DFT results

## HfZrN2 in #187
PBEsol results
V/N: 11.6 Å3/atom

## Cd7HgS7Se in #160
HSE06 results
calculated maximum gap around the Fermi energy: 1.093 eV
calculated energy gap between occupied and unoccupied states: 1.093 eV

## CrMnRh6 in #123
optB86b-vdW results
mean density of states in a window of roughly ±0.4 eV centred on EF: 1.004 states/eV per atom
spin polarisation in the vicinity of the Fermi level: 30.48 %
largest atomic spin magnetic moment: 2.881 Bohr magnetons

## Zr2Pd9Al in #123, substitutional tantalum on the zirconium site (Ta_Zr), 1 in 4
mBEEF results
mean density of states in a window of roughly ±0.4 eV centred on EF: 0.174 states/eV per atom

## TaVFe2P2 in #31
rSCAN results
remark: doubtful: it includes the strain energy of another functional's geometry
heat of formation: -0.74 eV per atom

## Pb10S9Se in #12
HSE06 results
cell length a: 30.26 Å
unit cell dimension b: 4.234 Å
unit-cell parameter c: 8.467 Å

## Ca3YPt4 in #139, neutral yttrium vacancy defect (Vac_Y), 32-atom cell
r2SCAN results
mean density of states in a window of roughly ±0.4 eV centred on EF: 0.260 states/eV per atom

## CaRuGa2 in #62, (100) slab, 11.0 Å film
r2SCAN results
mean density of states in a window of roughly ±0.2 eV centred on EF: 0.469 states/eV per atom

## V13W3 in #38, substitutional molybdenum on the tungsten site (Mo_W) (next to 12 V and 2 W), 1 in 6
HISS results
mean density of states in a window of roughly ±0.4 eV centred on EF: 1.056 states/eV per atom

## BaAuIn2Si in #107, neutral silicon vacancy defect (Vac_Si), 25-atom cell, from the pure elements
SOGGA results
remark: doubtful: it includes the strain energy of another functional's geometry
E_f: 1.37 eV

## wadsleyite (dimagnesium silicate), substitutional cadmium on the silicon site (Cd_Si), 1 in 8
HSE06 results
cell length a: 5.768 Å
unit cell dimension b: 11.58 Å
unit-cell parameter c: 8.329 Å
average bond length at the dopant site (4 nearest neighbors): 2.121 Å
relative variation of the volume per atom: 3.371 %

## In5Al2PAs6 in #44
LDA results
calculated energy gap between occupied and unoccupied states: 0.102 eV